Simulation summary

| Formula | Symmetry | Case | Theory | Remark | Result |
|---|---|---|---|---|---|
| bare θ-TaN(0001), ending in Ta | - | O atom (in C6MoO6; bonded to C; one of 2 alike) of reacted Mo(CO)6 (split into C5MoO5 (on Ta) and CO (on Ta)), coverage 1.12 per nm² | r²SCAN ΔSCF on r²SCAN+rVV10 geometries | not checked against measurements; the surface is metastable, as it has a lower form; other products may be lower; a charge-transfer final state, so the main line may lie higher | core-level shift (CLS) of O 1s, after addition of the surface's pre-adsorption work function, with respect to O bound to C in the free hexacarbonylmolybdenum(0) molecule -1.97 eV; final-state (screening) part of the O 1s shift (relative to O bonded to C in gaseous hexacarbonylmolybdenum, after adding the adsorbate-free surface's work function) -2.18 eV |
| diamond-cubic germanium | Fd-3m, #227 | S_Ge, 1E20 defects/cc, defect charge +2, free-carrier scattering off | PBEsol (partly with r²SCAN force constants) + T-matrix and Boltzmann transport | the same calculation in r2SCAN missed its lab check on dopants that give free carriers; from a small supercell, whose images affect the defect strongly; the host's gap nearly or wholly closes in this functional; the force constants are rough; sensitive to a small gap between the defect's levels | lattice thermal conductivity κ_L at 300 K in the mass-only approximation for defect scattering 46.4 W/m·K; lattice thermal conductivity κ_L at 300 K including only the force-constant perturbation of the defect 40.2 W/m·K |
| ring fragment cyclo[CH(CH2CH3)CH2CH2CH2CH2] adsorbed on the Al-terminated Ni2Al3(10-11) facet | - | - | rev-vdW-DF2 | - | maximum C-C bond length within the adsorbate 1.55 Å |
| near-interface N_O in an a-HfO2/a-InGa3Zn2O8 stack | - | 1.5 Å into the amorphous InGa3Zn2O8 from interface 1, at a site bonded to 2 Ga + 1 Hf, Fermi level at the VBM of amorphous InGa3Zn2O8, against N2 molecules and O2 molecules | HISS | one site in one model; includes a wider rearrangement of the stack; not converged with the cell's size; not checked against measurements | defect formation energy E_f for q = +1 1.04 eV |
| Si(110), with one H on each top Si atom | - | etch step (*Si)(*SiH)2SiF + HF(g) + H2O(g) → (*Si)(*SiH)SiF2 + *SiH2 + H2O(g) (HF breaking the Si-Si chain bond, with H2O as the proton's relay), 1.25 nm² cell | HSE06-D3(BJ)//r²SCAN+rVV10 with a CCSD(T) cluster correction | not checked against measurements | simultaneous adsorption energy of both reactant molecules (below zero when bound) -0.69 eV; reaction energy ΔE_r (free reactants → free products) -0.34 eV; reaction energy from separated reactants to adsorbed products -0.51 eV; desorption energy E_des of the volatile product 0.18 eV |
| wurtzite aluminium nitride | - | C_N–Ca_Al center, charge +1, spin 1/2, about Cs symmetry, nucleus: Al with 3 N at 1.87 Å and 1 C at 1.97 Å, 3.3 Å from the atom with the most spin | r²SCAN on HSE06 geometries | this charge is never the stable one | ²⁷Al quadrupolar coupling constant 3.68 MHz; atomic spin population (Voronoi partitioning) 0.000 electrons |
| amorphous Ga-Zn oxide (Ga:Zn = 1:1) | - | Ga atom (bonded to 4 O; to 5 O without the defect; 2.12 Å from the defect) at an O vacancy (charge +2; the missing O was bonded to 1 Ga and 3 Zn; nearest metals Ga at 2.1 Å, Zn at 2.2 Å, Zn at 2.3 Å, Zn at 2.4 Å and Zn at 3.7 Å) | HSE06 on r²SCAN geometries | such values missed their lab check; a learned potential made the glass | ⁷¹Ga quadrupole coupling constant (C_Q) 31.6 MHz |
| O vacancy with 2 added F atoms near the amorphous La2O3/amorphous SiO2 interface | - | 0.5 Å deep in a-La2O3, measured from interface 1 | HSE06 | one site in one model; this method missed its lab check | A_iso(29Si) of the atom with the highest spin population, q = -1 -959.9 MHz |